r2SCAN+rVV10 predicts that SnPdS4 (P2/m, No. 10) has a V_zz(Sn) of 4.03 ×10²¹ V/m² and an asymmetry parameter of the electric field gradient at Sn of 0.63. r²SCAN gives CsAc2IO8 (P2/m, No. 10) a V_zz(Cs) of 7.84 ×10²¹ V/m², an asymmetry parameter of the electric field gradient at Cs of 0.20, a modulus of the cesium nuclear quadrupole coupling e²Qq/h of 0.650 MHz, a highest Cs NQR frequency of 0.139 MHz, a V_zz(Ac) of -21.0 ×10²¹ V/m² and an asymmetry parameter of the electric field gradient at Ac of 0.64. r²SCAN gives Na2ScCO7P (P21/m, No. 11) a V_zz(Na) of -1.01 ×10²¹ V/m², an asymmetry parameter of the electric field gradient at Na of 0.58, a modulus of the sodium nuclear quadrupole coupling e²Qq/h of 2.55 MHz, a highest Na NQR frequency of 1.35 MHz, a V_zz(Sc) of 1.70 ×10²¹ V/m² and an asymmetry parameter of the electric field gradient at Sc of 0.60. r²SCAN predicts that ordered RuGe0.2Si0.8 (P4/mmm, No. 123) has a V_zz(Ge) of 0.33 ×10²¹ V/m², an asymmetry parameter of the electric field gradient at Ge of 0.00, a modulus of the germanium nuclear quadrupole coupling e²Qq/h of 1.59 MHz and a highest Ge NQR frequency of 0.264 MHz.